| formula | space group | case | method | remark | net magnetic moment μ [Bohr magnetons per atom] |
|---|---|---|---|---|---|
| Co$_2$Rh$_5$Pt | I4/mmm, #139 | - | LDA | - | 0.7 |
| ZrTiCo$_2$ | P4$_2$/mmc, #131 | - | BEEF-vdW | - | 0.5 |
| Cr$_2$Au$_5$Si | Pbam, #55 | - | MS0 | not the ground state | 1.0 |
| CsReCl$_6$ | R$\bar{3}$m, #166 | at 3 GPa | PBEsol | - | 0.2 |